First-principles data

crystal, symmetry, functional, remark, highest-frequency Γ mode without LO–TO splitting [cm-1]
ordered SnS0.6Se0.4, Immm, PET-MAD-S 1.6 (machine-learned potential), without LO-TO splitting, 192